{"formula": "beta-Si₃N₄", "case": "Feᵢ center, charge +2, spin 2, about Ci symmetry, nucleus: N with 3 Si at 1.76 to 1.78 Å and 1 Fe at 2.38 Å, 2.38 Å from the atom with the most spin, mean of 6 alike", "xc": "PBEsol on HSE06 geometries", "isotropic ¹⁴N hyperfine coupling a [MHz]": 2.72, "axial ¹⁴N hyperfine coupling b (A∥ = a + 2b) [MHz]": 0.95, "quadrupole coupling eQVzz/h of ¹⁴N [MHz]": -0.96, "net spin on the atom (in its Voronoi cell) [electrons]": 0.053}
{"formula": "α-GaN", "case": "Ga_{N} center, charge -1, spin 1/2, about Cs symmetry, nucleus: N with 4 Ga at 1.92 to 1.96 Å, 3.28 Å from the atom with the most spin, mean of 4 alike", "xc": "HSE06", "isotropic ¹⁴N hyperfine coupling a [MHz]": 17.0, "axial ¹⁴N hyperfine coupling b (A∥ = a + 2b) [MHz]": 2.59, "quadrupole coupling eQVzz/h of ¹⁴N [MHz]": -0.52, "field-gradient asymmetry η": 0.68, "net spin on the atom (in its Voronoi cell) [electrons]": 0.054, "net s spin on the atom (in its PAW sphere) [electrons]": 0.006}